Q: What does r2SCAN meta-GGA give for NiAs-type iron monoantimonide?
A: The heat of formation is 0.09 eV per atom.
As measured, it has a formation enthalpy of -0.0518 eV/atom (298 K).

Q: What does r2SCAN+rVV10 give for antifluorite sodium telluride?
A: The heat of formation is -1.10 eV per atom.
In experiments on it, the formation enthalpy is -351.3 kJ/mol (298 K).